DFT results

PBEsol gives MgSnGeO$_4$ (space group Pnma, orthorhombic) a formation energy from the elements of -1.89 eV/atom.
r²SCAN predicts that Ga$_{16}$Ge$_{15}$As$_8$Te$_8$ (space group P3m1, trigonal) has a formation energy from the elements of -0.20 eV/atom.
r2SCAN+rVV10 predicts that Lu3MgAs3Te (space group P4/nmm) has a formation energy from the elements of -1.51 eV/atom.
r²SCAN predicts that ErRhS$_3$ (space group Pnma, orthorhombic) has a formation energy from the elements of -1.46 eV/atom.
r²SCAN gives Ag$_2$HgGeSe$_2$S$_2$ (space group P2$_1$, monoclinic) (treated as non-magnetic) a formation energy from the elements of -0.27 eV/atom.
r²SCAN predicts that aluminium diboride (space group P6/mmm, hexagonal) has a formation energy from the elements of -0.04 eV/atom. In the lab, it shows a formation enthalpy of -16 kcal/mol (298 K).
r2SCAN+rVV10 predicts that MoB2S4 (space group R3) has a formation energy from the elements of -0.67 eV/atom.
PBE0 predicts that La2MgSnO6 (space group P21/c) has a formation energy from the elements of -2.92 eV/atom.
r2SCAN+rVV10 predicts that Ge(SeO$_4$)$_2$ (space group P$\bar{3}$, trigonal) has a formation energy from the elements of -0.88 eV/atom.
r²SCAN predicts that Ag$_{23}$PbTcSb$_7$O$_{32}$ (space group C2, monoclinic) has a formation energy from the elements of -0.79 eV/atom.
r²SCAN gives NaScHf$_2$S$_6$ (space group C2/m, monoclinic) a formation energy from the elements of -1.90 eV/atom.
HSE06 gives BiP$_9$ (space group P2$_1$/m, monoclinic) a formation energy from the elements of -0.01 eV/atom.
r²SCAN gives CaGa$_4$Ge$_2$ (space group C2, monoclinic) (treated as non-magnetic) a formation energy from the elements of -0.22 eV/atom.
r2SCAN+rVV10 predicts that La$_2$CdSe$_4$ (space group I$\bar{4}$2d, tetragonal) has a formation energy from the elements of -1.82 eV/atom.
r2SCAN+rVV10 predicts that HfTeSe (space group C2/m, monoclinic) has a formation energy from the elements of -1.26 eV/atom.
r²SCAN predicts that Co$_8$Al$_7$ (space group P4/m, tetragonal) has a formation energy from the elements of -0.48 eV/atom.
r²SCAN predicts that AgPt$_3$F$_{16}$ (space group P$\bar{1}$, triclinic) has a formation energy from the elements of -1.38 eV/atom.
r²SCAN gives Pb$_6$Sc$_7$Hf$_8$N$_{12}$ (space group P$\bar{3}$m1, trigonal) a formation energy from the elements of -1.52 eV/atom.
r²SCAN predicts that Sc6As5Se (space group P-6m2) has a formation energy from the elements of -1.64 eV/atom.
LDA predicts that Zr$_2$NiCuInSn (space group R3m, rhombohedral) has a formation energy from the elements of -0.53 eV/atom.
r²SCAN predicts that Fe$_4$GeBAs (space group P4/mbm, tetragonal) has a formation energy from the elements of -0.08 eV/atom.
r²SCAN gives RuIr$_3$O$_8$ (space group Immm, orthorhombic) a formation energy from the elements of -1.02 eV/atom.
HSE06+D3 predicts that HgCd$_7$Te$_8$ (space group F$\bar{4}$3m, cubic) has a formation energy from the elements of -0.43 eV/atom.
r²SCAN gives LaBe3H9 (space group C2221) a formation energy from the elements of -0.21 eV/atom.